| Compound | Space group | Case | Method | Remark | Result |
|---|---|---|---|---|---|
| 3R-WS₂ | R3m, no. 160 | under +2.4% shear between [1-100] and [0001] | DFT-LDA | - | energy relative to the unstrained cell 0.841 meV/atom; shear stress 0.673 GPa |
| SnSSe | R3m, no. 160 | -0.8% uniaxial strain parallel to [1-100] | SevenNet-0 (machine-learned potential) | - | energy relative to the unstrained cell 0.198 meV/atom; uniaxial stress, positive in tension -0.306 GPa |
| TlO4Cl | F-43m | +3% biaxial strain in the (001) plane, other dimensions held | DFT (PBE) | - | energy relative to the unstrained cell 1.767 meV/atom; mean in-plane stress, positive in tension 0.664 GPa |
| Ni₅Ge₃ | C2/c, no. 15 | -3% equibiaxial strain in (100) | PET-MAD-S 1.6 (machine-learned potential) | - | energy relative to the unstrained cell 15.85 meV/atom; mean in-plane stress, positive in tension -7.326 GPa |
| SrSnHfZrO6 | R3m | -0.5% biaxial strain in the (0001) plane | DFT (PBE) | - | energy relative to the unstrained cell 0.700 meV/atom; mean in-plane stress, positive in tension -1.350 GPa |
| KSbN₂O₈ | R-3, no. 148 | +3% biaxial strain in (0001), no Poisson relaxation | PET-OMat-S (machine-learned potential) | - | energy relative to the unstrained cell 9.229 meV/atom; mean in-plane stress, positive in tension 3.714 GPa |
| Ga2AlSb3 | I-4m2 | +2.25% shear strain between [110] and [001] | DFT (PBE) | - | energy relative to the unstrained cell 1.706 meV/atom; shear stress 0.807 GPa |
| cubic AlLaO₃ | Pm-3m, no. 221 | -2% equibiaxial strain in (111) | PET-OMat-S (machine-learned potential) | - | energy relative to the unstrained cell 12.73 meV/atom; mean in-plane stress, positive in tension -9.561 GPa |
| ordered PbS₀.₅Te₀.₅ | R-3m, no. 166 | +1% biaxial strain in (11-20), no Poisson relaxation | PET-OMAD-S (machine-learned potential) | - | energy relative to the unstrained cell 1.997 meV/atom; mean in-plane stress, positive in tension 1.057 GPa |
| Al₅Mo₃ | P4/mmm, no. 123 | under +3% shear between [110] and [001] | EAM (force field) | - | energy relative to the unstrained cell 1.425 meV/atom; shear stress 0.883 GPa |
| PbTiBa₂O₆ | Amm2, no. 38 | -4.5% uniaxial strain parallel to [100] | DFT (PBEsol) | - | energy relative to the unstrained cell 16.73 meV/atom; uniaxial stress, positive in tension -7.897 GPa |
| NbVCN | P4/mmm, no. 123 | -1.2% equibiaxial strain in (001) | PET-OMAD-S (machine-learned potential) | - | energy relative to the unstrained cell 6.356 meV/atom; mean in-plane stress, positive in tension -9.153 GPa |
| h-BN | P63/mmc | +2% uniaxial strain along [11-20] | GFN1-xTB (tight binding) | - | energy relative to the unstrained cell 8.569 meV/atom; uniaxial stress, positive in tension 14.78 GPa |
| rutile SnO2 | P42/mnm | -2.4% biaxial strain in the (110) plane | rigid-ion Morse (force field) | - | energy relative to the unstrained cell 23.84 meV/atom; mean in-plane stress, positive in tension -13.97 GPa |
| ordered InP₀.₅As₀.₅ | Cm, no. 8 | -2% uniaxial strain parallel to [100] | GFN1-xTB (tight binding) | - | energy relative to the unstrained cell 1.822 meV/atom; uniaxial stress, positive in tension -1.067 GPa |
| ordered Ge₁.₅Si₁.₅N₄ | Cc, no. 9 | +0.75% equibiaxial strain in (001) | DFT (PBE) | - | energy relative to the unstrained cell 1.601 meV/atom; mean in-plane stress, positive in tension 2.918 GPa |
| ordered Ga₀.₅Al₀.₅N | P3m1, no. 156 | +1% equibiaxial strain in (0001) | PET-OMAD-S (machine-learned potential) | - | energy relative to the unstrained cell 2.905 meV/atom; mean in-plane stress, positive in tension 4.213 GPa |
| ZnPdBaAs₂ | C2/m, no. 12 | +1.6% equibiaxial strain in (001) | PET-OMAD-S (machine-learned potential) | - | energy relative to the unstrained cell 3.628 meV/atom; mean in-plane stress, positive in tension 1.653 GPa |
| GeBi₂Te₄ | R-3m, no. 166 | -3% equibiaxial strain in (0001) | DFT-LDA | - | energy relative to the unstrained cell 14.20 meV/atom; mean in-plane stress, positive in tension -2.497 GPa |
| PtSe₂ | - | 2D form, +2.4% in-plane biaxial strain | GFN1-xTB (tight binding) | - | energy relative to the unstrained cell 9.910 meV/atom; mean in-plane stress, positive in tension 1.604 N/m |
| Ni₃Y₂PCl | R3m, no. 160 | +2% uniaxial strain parallel to [0001] | MACE-MPA-0 (machine-learned potential) | doubtful: it relaxed to a cell whose proportions differ from the given one's by over 8% | energy relative to the unstrained cell 0.559 meV/atom; uniaxial stress, positive in tension 0.436 GPa |
| ordered Mg₀.₅Cd₀.₂₅Hg₀.₂₅Te | Cm, no. 8 | +2% biaxial strain in (010), no Poisson relaxation | PET-OMat-S (machine-learned potential) | - | energy relative to the unstrained cell 6.563 meV/atom; mean in-plane stress, positive in tension 1.411 GPa |
| NbK₃O₈ | I-42m, no. 121 | +2% biaxial strain in (110), no Poisson relaxation | DFT (PBEsol) | - | energy relative to the unstrained cell 1.556 meV/atom; mean in-plane stress, positive in tension 1.209 GPa |
| ordered Rb₀.₅K₀.₅Re₂As₂ | C2/m, no. 12 | +0.5% equibiaxial strain in (010) | SevenNet-0 (machine-learned potential) | doubtful: it relaxed to a cell whose proportions differ from the given one's by over 8% | energy relative to the unstrained cell 0.148 meV/atom; mean in-plane stress, positive in tension 0.161 GPa |
| Be₂C | Fm-3m, no. 225 | -1.5% uniaxial strain parallel to [111] | PET-OMAD-S (machine-learned potential) | - | energy relative to the unstrained cell 2.126 meV/atom; uniaxial stress, positive in tension -6.910 GPa |
| WTi | Cmmm, no. 65 | under +2.4% shear between [010] and [100] | EAM (force field) | - | energy relative to the unstrained cell 3.312 meV/atom; shear stress 2.636 GPa |
| Al3P2As | P3m1 | -0.8% biaxial strain in the (0001) plane | MACE-MPA-0 (machine-learned potential) | - | energy relative to the unstrained cell 1.612 meV/atom; mean in-plane stress, positive in tension -1.514 GPa |
| Al₂BN₃ | - | 2D form, +2% in-plane biaxial strain | r2SCAN meta-GGA | - | energy relative to the unstrained cell 22.35 meV/atom; mean in-plane stress, positive in tension 4.742 N/m |
| ordered Cd₀.₅Hg₀.₅S | R3m, no. 160 | +2.4% equibiaxial strain in (0001) | Stillinger-Weber (force field) | - | energy relative to the unstrained cell 10.98 meV/atom; mean in-plane stress, positive in tension 2.848 GPa |
| GaLuO₃ | P3m1, no. 156 | -1.2% equibiaxial strain in (0001) | DFT (PBEsol) | - | energy relative to the unstrained cell 3.185 meV/atom; mean in-plane stress, positive in tension -3.620 GPa |
| ordered SrHf₀.₅Ti₀.₅O₃ | Amm2, no. 38 | -3% equibiaxial strain in (001) | SevenNet-0 (machine-learned potential) | - | energy relative to the unstrained cell 23.82 meV/atom; mean in-plane stress, positive in tension -9.809 GPa |
| ordered In₀.₅Ga₀.₅P | Pmn2₁, no. 31 | -0.75% equibiaxial strain in (001) | r2SCAN meta-GGA | - | energy relative to the unstrained cell 0.949 meV/atom; mean in-plane stress, positive in tension -0.900 GPa |